Computed values

compound; case; theory; remark; Ea from an Arrhenius fit of the defect diffusivity over 100–400 °C, charge state +1 [eV]; base-10 logarithm of the diffusivity prefactor D0 in cm²/s in the +1 charge state, 100–400 °C
interstitial H in amorphous InGaZnO4 of low density (5.24 g/cm³); 168-atom sample no. 8; r2SCAN + transition-state theory; "a learned potential made the glass; the activation energy is too high, to judge by measurements"; 1.49; -1.9